{"formula": "silicon carbide", "sg": "No. 186", "case": "substitutional Ni on the Si site at the Si-core 90° Shockley partial in the basal plane, 4H polytype, Burgers vector 1/3⟨1-100⟩, line along ⟨11-20⟩, glide plane (0001), core structure: glide set, with the double-period reconstruction, one defect per 12.3 Å of line", "xc": "r²SCAN", "distance from Ni to its nearest atom (at the core, charge -1) [Å]": 1.88, "Löwdin charge of Ni (at the core, charge -1) [e]": 0.83, "Hirshfeld moment of Ni (at the core, charge -1) [μB]": 0.66, "distance of its best site from the core's centre (charge -1) [Å]": 0.6, "excess Voronoi volume of its best site in the clean core (charge -1) [%]": 11.0}
{"formula": "interstitial Ni atom in OSG (SiCOH) with two methyl groups per three Si atoms", "case": "charge state q = 0, lowest-energy site per supercell, averaged over supercells", "xc": "r²SCAN", "remark": "this method missed its lab check; the glass is a bond-switching model", "distance from Ni to its nearest atom [Å]": 1.64}
{"formula": "Ru", "sg": "P63/mmc", "case": "Ni on Ru's site at the prismatic ⟨a⟩ edge dislocation, Burgers vector 1/3⟨11-20⟩, line along [0001], glide plane (1-100), one defect per 8.5 Å of line", "xc": "PBEsol", "distance from Ni to its nearest atom (at the core) [Å]": 2.37, "Löwdin charge of Ni (at the core) [e]": 0.42, "distance of its best site from the core's centre [Å]": 0.7, "excess Voronoi volume of its best site in the clean core [%]": 3.6}
{"formula": "an extra Ni atom in amorphous CaMgSi2O6", "case": "charge +1, mean over cells' lowest sites", "xc": "r²SCAN", "remark": "this method missed its lab check; a learned potential made the glass", "distance from Ni to its nearest atom [Å]": 2.00}
{"formula": "gallium arsenide", "sg": "No. 216", "case": "Ni_i at the 30° As-core Shockley partial, Burgers vector 1/6⟨112⟩, line along ⟨110⟩, glide plane (111), core structure: glide set, with its core atoms paired along the line, one defect per 16.0 Å of line", "xc": "r²SCAN", "distance from Ni to its nearest atom (at the core, charge -1) [Å]": 2.23, "Löwdin charge of Ni (at the core, charge -1) [e]": 0.66, "Hirshfeld moment of Ni (at the core, charge -1) [μB]": 0.62, "distance of its best site from the core's centre (charge -1) [Å]": 2.4, "excess Voronoi volume of its best site in the clean core (charge -1) [%]": 1.7}
{"formula": "interstitial Ni solute atom in hydrogenated amorphous silicon carbonitride SiCN:H (39% H)", "case": "charge state q = -1, lowest-energy site per supercell, averaged over supercells", "xc": "r²SCAN", "remark": "this method missed its lab check; the glass is a bond-switching model", "distance from Ni to its nearest atom [Å]": 1.75}
{"formula": "gallium nitride", "sg": "No. 186", "case": "Ni interstitial at the (a+c)-type threading dislocation of mixed character, b = 1/3⟨11-23⟩, line direction [0001], slip plane (1-100), lowest-energy core found, one defect every 10.4 Å along the line", "xc": "r²SCAN", "distance from Ni to its nearest atom (in the bulk, charge +1) [Å]": 1.84, "Löwdin charge of Ni (in the bulk, charge +1) [e]": 0.88, "Hirshfeld moment of Ni (in the bulk, charge +1) [μB]": 0.73}